Simulation summary

Compound  System  Theory  Remark  Mean initial-state O 1s binding-energy shift (relative to the same atoms without the defect) [eV]
InGaZnO4 (amorphous, low density, 5.53 g/cm³)  16 non-hydroxyl O atoms (those within 4 Å of the defect) at an O vacancy holding two H (charge +2; as one H on metal and a hydroxyl; the missing O was bonded to 1 In and 2 Ga; nearest metals Ga at 1.7 Å, In at 2.2 Å, Ga at 2.5 Å, Zn at 3.0 Å and Ga at 3.5 Å)  r²SCAN  not checked against measurements; a learned potential made the glass; without the cell's charged background, about 0.2 eV higher per unit of positive charge  0.13